Crystal  Space group  Case  Theory  Remark  Surface energy [J/m²]
Au5Ag  Cmmm  (010) slab, 12.4 Å film  r2SCAN meta-GGA  -  1.01
Ti2W  I4/mmm  (110) slab, 9.0 Å film  EAM (force field)  -  1.71
Pt7Ni4  P-1  (100) slab, 4.5 Å film  BEEF-vdW  doubtful: it includes the strain energy of another functional's geometry  2.00
AuAgIn  I4mm  (110) slab, 11.2 Å film  HSE06 hybrid DFT  doubtful: it includes the strain energy of another functional's geometry  0.50
Zr2TiRh3  Immm  (001) slab, 7.3 Å film  r2SCAN+SOC  doubtful: it includes the strain energy of another functional's geometry  1.64
La8Zn  I4/mmm  (110) slab, 22.6 Å film  vdW-DF  doubtful: it includes the strain energy of another functional's geometry  1.03
FePt3  P63/mmc  (10-11) slab, 9.7 Å film  MEAM (force field)  -  2.35
Ti4Fe5Al  P4/mmm  (110) slab, 6.2 Å film  r2SCAN meta-GGA  doubtful  2.34
Ti3AgS6  R-3  (11-20) surface, 5.8 Å film  DFT-LDA  doubtful: it includes the strain energy of another functional's geometry  0.77
Mg2Rh3Ge2  R-3m  (10-11) surface, 7.2 Å film  HSE06 hybrid DFT  doubtful: it includes the strain energy of another functional's geometry  1.70
Au5Sn2Sb2  C2/m  (010) slab, 4.4 Å film  r2SCAN meta-GGA  doubtful: the cells may differ in a second way, such as a distortion that only some of them made, so their differences needn't come from the stated change  0.31
TaNbW2  Fm-3m  (110) slab, 11.3 Å film  PET-OMAD-S (machine-learned potential)  -  2.96
In2Sn5  Immm  (100) slab, 8.4 Å film  HSEsol  doubtful: it includes the strain energy of another functional's geometry  0.44
ScHf4Zn5  P4/mmm  (110) slab, 6.9 Å film  DFT (PBEsol)  -  1.83
K2Ni3Se4  Fddd  (010) slab, 5.2 Å film  r2SCAN+rVV10  doubtful: it includes the strain energy of another functional's geometry  0.89
V3Ga2  P4/mbm  (100) slab, 13.0 Å film  r2SCAN+SOC  doubtful: it includes the strain energy of another functional's geometry  2.59
CdZn4Se2Te3  R3m  (11-20) surface, 4.2 Å film  r2SCAN meta-GGA  -  0.22
BaCu2In  P63/mmc  (10-10) slab, 11.7 Å film  DFT (PBEsol)  -  1.00
La2C2O  C2/c  (010) slab, 8.6 Å film  TM  doubtful: it includes the strain energy of another functional's geometry  0.86
Zr2Co2Sn  Cmmm  (100) slab, 7.7 Å film  HSE06 hybrid DFT  doubtful: it includes the strain energy of another functional's geometry  1.89
Y2PdAg  P4/mmm  (110) slab, 19.8 Å film  PET-MAD-S 1.6 (machine-learned potential)  -  1.06
NiAgCu2Al6  Cm  (010) slab, 6.2 Å film  r2SCAN meta-GGA  -  1.23
V3CoNi2  P4/mmm  (110) slab, 8.9 Å film  PET-OMat-S (machine-learned potential)  -  2.70
CaAgGa4  C2/m  (110) surface, 10.2 Å film  r2SCAN meta-GGA  -  0.73
RhPd5  Cmmm  (010) surface, 5.8 Å film  r2SCAN+D3(BJ)-ATM  -  1.95
BaRhPtIn2  P4/nmm  (100) slab, 9.3 Å film  optB88-vdW  doubtful: it includes the strain energy of another functional's geometry  0.95
Rh5CuAl6  Immm  (001) surface, 6.4 Å film  rev-vdW-DF2  doubtful: it includes the strain energy of another functional's geometry  1.74
Hf3Ti2TaN6  C2/m  (010) surface, 9.3 Å film  HISS  doubtful: it includes the strain energy of another functional's geometry  2.68
Lu2S2Te  Immm  (010) slab, 10.4 Å film  HSE06 hybrid DFT  -  0.39
YRh2B2C  I4/mmm  (100) surface, 7.5 Å film  SevenNet-l3i5 (machine-learned potential)  -  1.65
SrScAgSeTe2  Cmcm  (010) surface, 14.1 Å film  PET-OMAD-S+D3(BJ) (machine-learned potential)  -  1.03
Pb2Cd2S3Te  Cm  (010) surface, 6.1 Å film  GAM  doubtful: it includes the strain energy of another functional's geometry  0.13